## tetragonal Ti5InAl4 [P4/mmm, tetragonal]
r2SCAN meta-GGA results
interband ε2 (0.5 eV): 62
interband ε2 (0.75 eV): 33
interband ε2 (1 eV): 22
interband ε2 (1.25 eV): 21
interband ε2 (1.5 eV): 19
interband ε2 (2 eV): 17

## orthorhombic Sr5Zn6 [Cmmm, orthorhombic]
r2SCAN meta-GGA results
interband ε2 (3 eV): 3.6
interband ε2 (5 eV): 3.0

## monoclinic PdPt6Cu5 [P2/m, monoclinic]
r2SCAN meta-GGA results
interband ε2 (3 eV): 11
interband ε2 (5 eV): 4.6

## hexagonal NdCdGa [P-62m, hexagonal]
r2SCAN meta-GGA results
interband ε2 (3 eV): 15
interband ε2 (5 eV): 7.7

## tetragonal MgZrPd6 [P4/mmm, tetragonal]
r2SCAN meta-GGA results
interband ε2 (3 eV): 14
interband ε2 (5 eV): 7.4

## Mg4Pt2In3 [C2/m]
r2SCAN meta-GGA results
interband ε2 (0.5 eV): 76
interband ε2 (0.75 eV): 62
interband ε2 (1 eV): 41
interband ε2 (1.25 eV): 34
interband ε2 (1.5 eV): 30
interband ε2 (2 eV): 19

## hexagonal Y2Ni12P7 [P-6, hexagonal]
r2SCAN meta-GGA results
interband ε2 (3 eV): 11
interband ε2 (5 eV): 6.8

## tetragonal EuIn [P4/mmm, tetragonal]
r2SCAN meta-GGA results
interband ε2 (3 eV): 7.1
interband ε2 (5 eV): 4.3

## orthorhombic Ca3Cu2Zn2Si4 [Immm, orthorhombic]
r2SCAN meta-GGA results
interband ε2 (3 eV): 15
interband ε2 (5 eV): 7.9

## SrMgIn4 [Immm]
r2SCAN meta-GGA results
interband ε2 (0.5 eV): 25
interband ε2 (0.75 eV): 27
interband ε2 (1 eV): 35
interband ε2 (1.25 eV): 39
interband ε2 (1.5 eV): 43
interband ε2 (2 eV): 31

## hexagonal Y2MnRu3 [P6_3/mmc, hexagonal]
r2SCAN meta-GGA results
interband ε2 (0.5 eV): 78
interband ε2 (0.75 eV): 66
interband ε2 (1 eV): 52
interband ε2 (1.25 eV): 46
interband ε2 (1.5 eV): 35
interband ε2 (2 eV): 25

## triclinic Ac2AgOsO8 [P-1, triclinic]
r2SCAN meta-GGA results
interband ε2 (3 eV): 7.0
interband ε2 (5 eV): 1.1

## MgNi4Zn3 [P4/mmm]
r2SCAN meta-GGA results
interband ε2 (3 eV): 6.9
interband ε2 (5 eV): 6.1

## La5Pb3I [P63/mcm]
r2SCAN meta-GGA results
interband ε2 (3 eV): 11
interband ε2 (5 eV): 7.4

## monoclinic Zn4Ga3Al [C2/m, monoclinic]
r2SCAN meta-GGA results
interband ε2 (0.5 eV): 80
interband ε2 (0.75 eV): 79
interband ε2 (1 eV): 75
interband ε2 (1.25 eV): 68
interband ε2 (1.5 eV): 60
interband ε2 (2 eV): 37

## tetragonal BaAu2BiSb [P4/nmm, tetragonal]
r2SCAN+rVV10 results
interband ε2 (3 eV): 14
interband ε2 (5 eV): 7.5

## La2Ag3Al4Sn [P-4m2]
r2SCAN meta-GGA results
interband ε2 (3 eV): 13
interband ε2 (5 eV): 7.1

## monoclinic Ba3Pt2Sb4 [C2/m, monoclinic]
r2SCAN+rVV10 results
interband ε2 (0.5 eV): 14
interband ε2 (0.75 eV): 7.3
interband ε2 (1 eV): 9.8
interband ε2 (1.25 eV): 19
interband ε2 (1.5 eV): 20
interband ε2 (2 eV): 14

## cubic VNiRuGa [F-43m, cubic]
r2SCAN meta-GGA results
interband ε2 (3 eV): 27
interband ε2 (5 eV): 9.6

## hexagonal BaPd3Zn2 [P6/mmm, hexagonal]
r2SCAN meta-GGA results
interband ε2 (3 eV): 8.9
interband ε2 (5 eV): 4.9

## Sr2IrAl2 [R-3m]
r2SCAN meta-GGA results
interband ε2 (3 eV): 5.2
interband ε2 (5 eV): 3.9

## orthorhombic Ca4InGe3 [Pmm2, orthorhombic]
r2SCAN meta-GGA results
interband ε2 (3 eV): 14
interband ε2 (5 eV): 6.1

## cubic YScRuPt [F-43m, cubic]
r2SCAN meta-GGA results
interband ε2 (0.5 eV): 122
interband ε2 (0.75 eV): 67
interband ε2 (1 eV): 35
interband ε2 (1.25 eV): 21
interband ε2 (1.5 eV): 17
interband ε2 (2 eV): 9.2

## tetragonal Y2Ni4RhSi3 [P-4m2, tetragonal]
r2SCAN meta-GGA results
interband ε2 (0.5 eV): 79
interband ε2 (0.75 eV): 36
interband ε2 (1 eV): 31
interband ε2 (1.25 eV): 23
interband ε2 (1.5 eV): 20
interband ε2 (2 eV): 17

## orthorhombic LiCa4Ag3 [Pmm2, orthorhombic]
r2SCAN meta-GGA results
interband ε2 (3 eV): 2.2
interband ε2 (5 eV): 2.5

## tetragonal DyRh2Ge2 [I4/mmm, tetragonal]
r2SCAN meta-GGA results
interband ε2 (0.5 eV): 48
interband ε2 (0.75 eV): 38
interband ε2 (1 eV): 31
interband ε2 (1.25 eV): 23
interband ε2 (1.5 eV): 20
interband ε2 (2 eV): 16

## MgCu4In [F-43m]
r2SCAN meta-GGA results
interband ε2 (0.5 eV): 35
interband ε2 (0.75 eV): 39
interband ε2 (1 eV): 19
interband ε2 (1.25 eV): 11
interband ε2 (1.5 eV): 9.3
interband ε2 (2 eV): 30

## tetragonal Ca2RuIr3Ge4 [P-4m2, tetragonal]
r2SCAN meta-GGA results
interband ε2 (0.5 eV): 52
interband ε2 (0.75 eV): 42
interband ε2 (1 eV): 29
interband ε2 (1.25 eV): 25
interband ε2 (1.5 eV): 23
interband ε2 (2 eV): 19

## hexagonal BaZn3 [P6_3/mmc, hexagonal]
r2SCAN meta-GGA results
interband ε2 (3 eV): 11
interband ε2 (5 eV): 5.4

## orthorhombic Ru6ZnAl5 [Immm, orthorhombic]
r2SCAN meta-GGA results
interband ε2 (0.5 eV): 84
interband ε2 (0.75 eV): 25
interband ε2 (1 eV): 10
interband ε2 (1.25 eV): 4.8
interband ε2 (1.5 eV): 2.6
interband ε2 (2 eV): 2.8

## orthorhombic HoReB4 [Pbam, orthorhombic]
r2SCAN meta-GGA results
interband ε2 (0.5 eV): 55
interband ε2 (0.75 eV): 20
interband ε2 (1 eV): 11
interband ε2 (1.25 eV): 16
interband ε2 (1.5 eV): 17
interband ε2 (2 eV): 15

## orthorhombic Dy6Ni2Ga [Immm, orthorhombic]
r2SCAN meta-GGA results
interband ε2 (0.5 eV): 61
interband ε2 (0.75 eV): 48
interband ε2 (1 eV): 39
interband ε2 (1.25 eV): 32
interband ε2 (1.5 eV): 27
interband ε2 (2 eV): 20